First-principles data

At the rev-vdW-DF2//r2SCAN+rVV10 level, the reaction Al* + 3 F* + SiI4(g) → AlF2I(g) + SiFI3(g) at the added Al atom (originally bonded to 5 F) on α-AlF3(01-12) decorated with a single added AlF3 unit (1.92 nm² surface cell) (remark: r2SCAN+rVV10 missed its lab check on which materials etch) shows a ΔE_overall per atom removed of 2.70 eV.
According to RPBE//r2SCAN+rVV10, the reaction Al* + 3 F* + 2 CH4(g) → Al vacancy + AlF(CH3)2(g) + 2 HF(g) at a top Al atom (originally bonded to 3 F and 3 O) on fluorinated α-Al2O3(0001) with 10.2 F/nm² (rebuilt surface, 1.37 nm² simulation cell) (remark: r2SCAN+rVV10 missed its lab check on which materials etch; the starting site has a lower form; the surface has many rebuilt forms, and lower ones may exist) has a ΔE_overall per atom removed of 6.39 eV.
According to r2SCAN+rVV10, the reaction Hf* + 4 F* + 2 SiBr4(g) → Hf vacancy + HfF2Br2(g) + 2 SiFBr3(g) at a top Hf atom (originally bonded to 6 F) on HfF4(100) slab (1.52 nm² surface cell) (remark: this method missed its lab check on which materials etch) has a ΔE_overall per atom removed of 2.91 eV.
At the rev-vdW-DF2//r2SCAN+rVV10 level, the reaction Hf* + 4 F* + 2 Hacnac(g) → Hf vacancy + HfF2(acnac)2(g) + 2 HF(g) (acnac = 4-iminopent-2-en-2-olate) at a top Hf atom (originally bonded to 6 F) on HfF4(100) slab (1.52 nm² surface cell) (remark: r2SCAN+rVV10 missed its lab check on which materials etch) shows a ΔE_overall per atom removed of 2.64 eV.